According to r²SCAN+rVV10, Be-substituted Pbca Hf$_{0.5}$Zr$_{0.5}$O$_2$ (antipolar orthorhombic), Be/(all cations) = 3.12%, compensating O vacancy site fraction = 1.56% (clamped to the polar phase's (001) plane at 0% biaxial strain, in its own lowest orientation, one quasi-random Zr16Hf15BeO63 cell) has an effective coordination number of Be of 3.0, a mean bond length of Be of 1.569 Å, an effective coordination number of Hf of 6.7, a mean bond length of Hf of 2.125 Å, an effective coordination number of Zr of 6.7 and a mean bond length of Zr of 2.144 Å.